Simulation summary

| formula | symmetry | method | remark | bulk modulus B [GPa] |
|---|---|---|---|---|
| orthorhombic ZrW2C2 | Immm | PBEsol | - | 220 |
| URh2Si2 | P4/nmm | PBEsol | - | 191 |
| tetragonal Y2MnNi4As3 | P-4m2 | PBEsol | - | 137 |
| tetragonal Mg5Pd4Pt | P4/mmm | MACE-MPA-0 (machine-learned potential) | doubtful: it relaxed to a cell whose proportions differ from the given one's by over 8% | 92 |
| monoclinic Sr2AgAuO4 | C2/m | SevenNet-l3i5 (machine-learned potential) | - | 74 |
| monoclinic FeCo2Pt4Ni | P2/m | PET-OMat-S (machine-learned potential) | - | 84 |
| hexagonal MoAu5 | P-62m | EAM (force field) | - | 158 |
| Cr2NiAg | P4/mmm | PBEsol | - | 155 |
| V3Co4Ge2Si2 | Immm | PBEsol | - | 210 |
| monoclinic SrCaAg2O4 | C2/m | SevenNet-0+D3(BJ) (machine-learned potential) | - | 87 |
| tetragonal Al4BP5 | I-4m2 | GFN1-xTB (tight binding) | - | 82 |
| tetragonal V8Co | I4/mmm | PET-OMat-S (machine-learned potential) | - | 185 |